DFT results

ωB97M-V//ωB97X-D3(BJ) predicts that gaseous SeH(NEtMe) (name: (ethylmethylamido)hydridoselenium) has a Se 4p AO contribution to the ionized MO (vertical ionization) of 93 % and an rms radius of the hole orbital for vertical ionization of 1.5 Å.

ωB97M-V//ωB97X-D3(BJ) predicts that gaseous Se(vinyl)Cl (name: chloro(vinyl)selenium) has a Se 4p AO contribution to the ionized MO (vertical ionization) of 65 %, a C 2p AO contribution to the ionized MO (vertical ionization) of 25 %, a Cl 3p AO contribution to the ionized MO (vertical ionization) of 10 % and an rms radius of the hole orbital for vertical ionization of 1.9 Å.